Simulation summary

1. HfTa5N6 (space group No. 187): PBE volume 11 Å³ per atom
2. Pb3Hg2S5 (space group No. 12): r2SCAN volume 24 Å³ per atom
3. Pb5C3Ge2 (space group No. 156): PBE volume 24 Å³ per atom
4. SnSiO4 (space group Pmn21), +2.4% biaxial strain in the (001) plane: rigid-ion Morse (force field) volume 10 Å³ per atom
5. AgCuAl (space group No. 12): PBEsol volume 14 Å³ per atom
6. Co2PtNiSi4 (space group Pm), -1% biaxial strain in the (001) plane: PBEsol volume 12 Å³ per atom
7. Hf2TiVO8 (space group No. 3), -2.4% uniaxial strain along [010]: MACE-MPA-0 (machine-learned potential) volume 13 Å³ per atom
8. 4H-SnS2 (space group No. 186): CHGNet 0.3.0+D3(BJ) (machine-learned potential) volume 22 Å³ per atom